Simulation summary

free-standing (110) slab of tetragonal (P42/nmc) Hf₀.₅Zr₀.₅O₂ with 2 cation layers, indexing cell 3.6 × 3.6 × 5.2 Å, alternate-plane Hf/Zr order, substitution per face: 2 × (2 F for one O) per 26 Å²
functional: one-shot HSE06 on r2SCAN+rVV10 orbitals and geometries
remark: not checked against measurements; the film left that phase as it relaxed, and what it became depends on the search; the k-mesh can miss a band edge
mean IE of the two faces: 8.59 eV
EA (average of both surfaces): 2.62 eV
calculated band gap E_g (counting any surface states): 5.97 eV

substrate-free ZrO₂ film 8 cation layers thick, cut parallel to the (101) plane of the non-polar Pbcn crystal, H₂O adsorbed on both surfaces at 2 per 41 Å² each, indexed to lattice parameters 5.0, 5.6 and 5.2 Å
functional: one-shot HSE06 on r2SCAN+rVV10 orbitals and geometries
remark: this method missed its lab check; the Pbcn crystal isn't quite a minimum; it may have no barrier to the lower form; sensitive to the arrangement of H; only metastable; the k-mesh can miss a band edge
bulk-referenced ionization potential (average of the two surfaces): 7.75 eV

free-standing (111) slab of monoclinic (P21/c) HfO₂ with 5 cation layers, each surface carrying 2 added H₂O per 49 Å²
functional: one-shot HSE06 on r2SCAN+rVV10 orbitals and geometries
remark: this method missed its lab check; sensitive to the arrangement of H; the k-mesh can miss a band edge
bulk-referenced ionization potential (average of the two surfaces): 7.60 eV